DFT results

According to r2SCAN+rVV10 with HSE06 band edges + a hydrogenic model with r2SCAN's band mass, Er incorporated on the Sn sublattice in romarchite (SnO) (under the most favourable growth conditions for the dopant, Δμ_Er = -5.68 eV and Δμ_Sn = 0 eV relative to the elemental phases) (remark: an unsure finite-size correction; the guest's 4f shell is frozen; not checked against measurements) has a formation energy (charge 0, Fermi level at VBM) of 2.04 eV.
At the ωB97M-V//ωB97X-D3(BJ) level, gaseous CoMe(CO)4 (name: tetracarbonyl(methyl)cobalt) shows an energy change on structural relaxation of the cation after vertical ionization of -0.88 eV.
According to ωB97M-V//ωB97X-D3(BJ), gaseous Ru(NMe2) (name: (dimethylamido)ruthenium) (remark: not checked against measurements; a ground state's spin is unsure) has an ionization energy (adiabatic) of 6.75 eV.
At the r2SCAN+rVV10 level, a perovskite cell of 8 CaTiO₃ units with co-substitution of 2 Ca by La and 2 Ti by Al (one quasi-random cell, stress-free, space group P1, pseudocubic axes a ≤ b ≤ c) (remark: not checked against measurements; the perovskite cell's tilts and polarity may come from its cation order) shows an avg. ∠M–X–M (X = anion linking MX₆ octahedra) of 158.6 deg and a maximum deviation from 90° of the angles between lattice vectors of 0.2 deg.
According to optB88-vdW//rev-vdW-DF2, CHNH₂(a) → NH₂(a) + CH(a) on the Si-terminated (111) surface of TiSi₂ with the C54 structure (remark: not checked against measurements) has a Δ_rE for separately adsorbed species of -0.86 eV.
At the DFT-r2SCAN level, interstitial Cu at the Σ5 (001) twist grain boundary in diamond-cubic Si (most stable interstitial site, charge 0, one solute atom per 1.48 nm²) (remark: not checked against measurements) shows a ΔE_seg from a bulk Si interstitial site (negative = attractive) of -0.57 eV.
At the HSE06 on r2SCAN geometries level, an O atom (bonded to 1 In and 2 Ga; 3.80 Å from the defect) at interstitial H (charge +1; as a hydroxyl; nearest metals Zn at 2.4 Å, Zn at 2.6 Å, In at 2.7 Å, In at 2.7 Å and In at 2.8 Å) in amorphous In-Ga-Zn-O (In:Ga:Zn = 2:2:1) (remark: such values missed their lab check; a learned potential made the glass) shows a NQCC C_Q for ¹⁷O of 5.44 MHz.
According to rev-vdW-DF2 with spin-orbit coupling, bilayer SnSe₂ (antiparallel, AbC AcB stacking) (under a vertical pressure of 1 GPa, sites lettered from the bottom, anions in capitals) (remark: not checked against measurements) has a mean on-site electrostatic potential of the top layer with respect to that of the bottom layer of 45.7 mV.
According to optB88-vdW//r2SCAN+rVV10, MoCl5 adsorbed on a full inhibitor layer of ethanol (bound by EtOH + OH* → C2H5O* + H2O; 5.6 per nm²) on Cu2O(100) with 5.6 bridging OH per nm² (a model of copper's native oxide) (1.43 nm² cell) (remark: not checked against measurements; the adsorbed precursor is ionized, so this holds only at about one per cell) has an energy of molecular adsorption, with negative values meaning bound of -1.08 eV.
According to DFT-r2SCAN, an N dangling bond (backed by two Si) near the interface of Si2N2O on Si(001) (4.6 Å into the amorphous Si2N2O from interface 1, total charge 0, reaction: N-H + H′2 → N-H′ + HH′) (remark: one path at one site in one model; more than one step, with one saddle converged; not checked against measurements) has a ΔE_TS relative to a lone neutral passivated DB and H₂ gas of 2.11 eV.
According to RPBE, fluorine impurity at the CSL Σ3 (112)[11̄0] symmetric tilt boundary in face-centred cubic iridium (one solute atom per 0.72 nm²) (remark: the same calculation in r2SCAN missed its lab check) has a segregation energy at the preferred site with respect to the substitutional position in bulk Ir (negative = exothermic) of -1.31 eV.
According to rev-vdW-DF2, CN on the Al-terminated (110) surface of Al₃Ti has a q_ads (Bader) of -2.92 e, a work function change upon adsorption at one adsorbate per 1.4 nm² of 0.05 eV and an ω_max of the adsorbate (harmonic) of 997 cm^-1.
At the transition-state theory on optB88-vdW//r2SCAN+rVV10 level, tetrakis(dimethylamido)hafnium adsorbed on a full inhibitor layer of diethyl sulfide (bound by Et2S → C4H9S* + ½ H2; 2.7 per nm²) on clean Cu(111) (1.48 nm² cell, gas at 10 Pa) (remark: not checked against measurements; with estimated vibrations) shows a log10(equilibrium coverage) of the molecularly adsorbed species at 250 °C, as a fraction of sites and with reactions neglected of -7.1.
According to PW6B95-D3(BJ)//ωB97X-D3(BJ), Nb(CH₃)₃Cl₂ + Al(CH₃)₃ → Nb(CH₃)₄Cl + Al(CH₃)₂Cl (gas-phase ligand exchange) (remark: not checked against measurements) has a ΔH_rxn at 298 K of 17.8 kJ mol⁻¹.
At the DFT-r2SCAN level, an O atom (of a hydroxyl; neighbours Zn at 1.97 Å (which has 4 O), Zn at 2.17 Å (4 O), In at 2.20 Å (5 O); H at 0.970 Å; 0.97 Å from the defect) at interstitial H (charge +1; as a hydroxyl; nearest metals Zn at 2.4 Å, In at 2.6 Å, Zn at 2.6 Å, Zn at 2.8 Å and In at 2.9 Å) in low-density a-InGaZnO₄ model with ρ = 5.24 g·cm⁻³ (remark: not checked against measurements; a learned potential made the glass; without the cell's charged background, about 0.2 eV higher per unit of positive charge; with the core hole its sign may differ) shows an initial-state O 1s core-level shift (CLS) from the mean O binding energy in the defect-free film of 1.44 eV and an initial-state O 1s core-level binding energy shift relative to the same atom in the defect-free structure of 2.19 eV.
At the r2SCAN-D4//ωB97X-D3(BJ) level, the gas-phase oxidative addition MoCp2 + SiH4 → MoH(SiH3)Cp2 (remark: the same calculation in ωB97M-V missed its lab check on transition metals' reaction enthalpies) shows a ΔH_rxn at 298 K of -142.5 kJ mol⁻¹.
According to DFT-PBEsol, the step along [1-10] on the (110) surface of RuAl in Pm-3m (unreconstructed, one layer high, from the vicinal (4 4 -1) surface with terraces 11.9 Å wide, lowest-energy edge termination in PBEsol at midway chemical potentials, whose least coordinated atom is Al with 7 neighbours, with 0.5 more Al atoms per period than the crystal and its terraces would have, mean over the Ru atoms with 10 neighbours within 3.09 Å) has a z − z_bulk (z along the outward normal of the vicinal surface) of -0.04 angstrom, an average bond length change relative to bulk of -0.6 % and a centre of the occupied d band (ε_d − E_F) of -1.85 eV.
At the rev-vdW-DF2 level, Mo(OH)* + H* → Mo* + H₂O* on the silicon-terminated (112) surface of tetragonal MoSi₂ (remark: this method missed its lab check; the saddle is only one stage's, and another may be higher; DFT didn't follow the whole path) shows a reaction barrier referenced to the separately adsorbed reactants of 1.70 eV.
According to DFT-r2SCAN, In/Nb co-substituted Pca2₁ Hf₀.₅Zr₀.₅O₂ (In on 12.5% of cation sites, Nb on 12.5% of cation sites) (stress-free, one quasi-random Hf12Zr12In4Nb4O64 cell, uniform polarization reversal with the polar and spacer layers swapping roles) (remark: not checked against measurements) has an E_reversed − E_initial (dopants fixed in place) of 0.0 meV per formula unit and a half of the polarisation reversal 2P_s along the c-axis of 50.5 μC/cm2.
According to harmonic transition-state theory on RPBE//rev-vdW-DF2, the reaction Rh(acac)(CO)2* → Rh(CH3C(O)CHC(CH2)O)(CO)2* + H* on Rh(111) precovered with 5.7 NH per nm² (1.57 nm² cell, acac: acetylacetonate) (remark: the barrier may be too high, as the path starts above the reactants' lowest state; may be too fast, as any rise to the separated fragments isn't counted) has a log10 of the rate constant of the forward reaction in s⁻¹ at 200 °C of -4.3, a log10 of the rate constant of the forward reaction in s⁻¹ at 300 °C of -1.6, a log10 of the rate constant of the forward reaction in s⁻¹ at 400 °C of 0.4 and a decadic logarithm of the reactive sticking coefficient at 300 °C in the absence of blocking by the layer of -19.3.
At the r2SCAN+rVV10 level, wurtzite BeO alloyed with Zn at 8.33% of the cation sites (stress-free, one quasi-random Be44Zn4O48 cell) (remark: the same calculation in HSE06 missed its lab check) shows a computed E_g (counting any defect levels) of 6.49 eV.
At the ωB97M-V//PBE0-D3(BJ) level, the gas-phase reaction Rh(C2H4)2(acac) → Rh(C2H4)(acac) + C2H4 (acac: acetylacetonate) (remark: not checked against measurements) shows an enthalpy of reaction at 298 K of 163.0 kJ mol⁻¹.
According to HSE06 (partly with r2SCAN force constants) + T-matrix and Boltzmann transport, substitutional vanadium on the Al site in wurtzite AlN in #186 (neutral, 2 unpaired electrons, 1e20 defects/cm³) (remark: the same calculation in r2SCAN missed its lab check; leaves out scattering by the defect's spin or reorientation) has a mean defect-induced phonon scattering rate at 2 THz of 0.34 ns⁻¹, a mean defect-induced phonon scattering rate at 3 THz of 2.7 ns⁻¹, a mean defect-induced phonon scattering rate at 4 THz of 23 ns⁻¹, a mean defect-induced phonon scattering rate at 6 THz of 140 ns⁻¹, a mean defect-induced phonon scattering rate at 8 THz of 64 ns⁻¹ and a mean defect-induced phonon scattering rate at 12 THz of 44 ns⁻¹.
According to ωB97X-D3(BJ), gaseous SiCpMe (name: (cyclopentadienyl)(methyl)silicon) has a Hirshfeld charge of the silicon atom of 0.15 e, a cyclopentadienyl Hirshfeld charge q(Cp) of -0.02 e and a total Hirshfeld charge of the methyl group of -0.13 e.